Simulation summary

Crystal & Space group & System & Theory & Remark & Result \\
\hline
Sn$_2$TeSe$_6$ & - & neutral Te-on-Sn antisite defect in a sheet, 27 atoms per supercell & r2SCAN meta-GGA & - & calculated largest spacing between adjacent energy levels near the Fermi level 0.829 eV; calculated gap between the highest occupied and lowest unoccupied levels 0.829 eV \\
Pt$_2$Cu & P$\bar{1}$ & neutral Cu vacancy (next to 2 Cu and 10 Pt), 36-atom simulation cell, Pt-rich chemical potentials & HSE06 hybrid DFT & doubtful: it includes the strain energy of another functional's geometry & formation energy E$_f$ 0.97 eV \\